Q: What does r²SCAN give for Al2 Cu4 Ni1 (space group R3m, no. 160)?
A: The theoretical bandgap is 0.00 eV.

Task: estimate the PBEsol+DMFT result for Hf2CoSn (space group P21/m).
Answer: theoretical bandgap 0.00 eV

Q: What does HSE give for Au2 Ga2 Sn1 Sr1 (space group P-3m1, no. 164)?
A: The theoretical bandgap is 0.00 eV.

Task: estimate the r2SCAN+D4 result for the (010) surface of Cd2 Hg3 S1 Te4 (space group Cm, no. 8) (6.8 Å thin film).
Answer: theoretical bandgap 1.34 eV

Q: What does HSE give for the (11-20) surface of Au4 La1 Mg2 Zn1 (space group R-3m, no. 166) (4.5 Å thin film)?
A: The theoretical bandgap is 0.00 eV.

Q: What does HSE give for C3 N1 Si2 Ti8 (space group Cm, no. 8)?
A: The theoretical bandgap is 0.00 eV.

Q: What does HSE give for the (100) surface of Rh2 Sn1 Ti1 (space group I4/mmm, no. 139) (8.2 Å thin film)?
A: The theoretical bandgap is 0.00 eV.

Q: What does LDA give for a freestanding sheet of Ga3 In3 Se1 Te5 (space group Cm, no. 8) (thickness of 2 layers)?
A: The theoretical bandgap is 1.15 eV.

Q: What does HSE give for the (010) surface of Pd1 Zn5 (space group Cmmm, no. 65) (17.3 Å thin film)?
A: The theoretical bandgap is 0.00 eV.

Q: What does r²SCAN give for Al4 S3 Se2 Te1 (space group Cm, no. 8)?
A: The theoretical bandgap is 2.90 eV.

Q: What does HLE16 give for the (010) surface of Ba2 O4 Si1 (space group P21/m, no. 11) (5.7 Å thin film)?
A: The theoretical bandgap is 4.26 eV.

Task: estimate the HSE result for the (001) surface of NbGe (space group P213) (15.3 Å film).
Answer: theoretical bandgap 0.00 eV

Task: estimate the DSH result for Ga2 O6 Sc1 Y1 (space group P-3, no. 147).
Answer: theoretical bandgap 5.82 eV

Q: What does HISS+SOC give for MgSn2O3 (space group Pmm2)?
A: The theoretical bandgap is 1.54 eV.

Q: What does HSE give for the (10-10) surface of N3 Y2 Zr1 (space group P-3m1, no. 164) (11.6 Å thin film)?
A: The theoretical bandgap is 0.00 eV.

Task: estimate the AM05 result for Ga5 N2 Sb3 (space group Cm, no. 8).
Answer: theoretical bandgap 0.00 eV